Simulation summary

Formula	Method	Remark	Electron barrier [eV]	Hole barrier [eV]
fcc Au(111)/tetragonal Sr4As2O(001) contact	r2SCAN+rVV10 with HSE06 band edges	this method failed a lab check: a barrier's change between two metals on one substrate	0.845	0.903
tetragonal Y2BiO2(103)/tetragonal InGaP2(100) [zincblende (110)] contact	r2SCAN+rVV10 with HSE06 band edges	this method failed a lab check: a barrier's change between two metals on one substrate	1.21	0.569
hexagonal PtSn(10-10)/4H SiC(11-20) contact	r2SCAN+rVV10 with HSE06 band edges	this method failed a lab check: a barrier's change between two metals on one substrate	1.71	1.43
monoclinic NbSe3(001)/cubic ZnSe(110) contact	r2SCAN+rVV10 with HSE06 band edges	this method failed a lab check: a barrier's change between two metals on one substrate	1.38	0.960